- In2GeTe (110) (I-42d), 6.8 Å thick film: DFT-LDA ionization potential 4.78 eV
- strontium zinc fluoride (SrZn2F6) (P-31m), (11-20) surface plane, 8.0 Å thick film: r2SCAN+D3(BJ)-ATM ionization potential 7.96 eV
- ordered AlAs0.6Sb0.4 (010) (Cm), 6.2 Å thick film: PBEsol+D3 ionization potential 5.10 eV
- In2TeS (R3m), sheet, 3 layers: DFT-LDA (remark: doubtful) ionization potential 5.89 eV
- barium indium phosphide (BaInP) (Pnma), (100) surface plane, 3.8 Å thick film: DFT (PBEsol) ionization potential 3.15 eV
- lanthanum gold sulfide (La3AuS6) (P-1), (110) surface plane, 3.6 Å thick film: HSE06 hybrid DFT ionization potential 5.82 eV
- Sr5N2Se2 (C2/m), (110) surface, 9.2 Å film: vdW-DF-cx ionization potential 3.11 eV
- ordered In0.25Al0.75P0.75As0.25 (010) (Cm), 9.9 Å thick film: DFT-LDA ionization potential 5.63 eV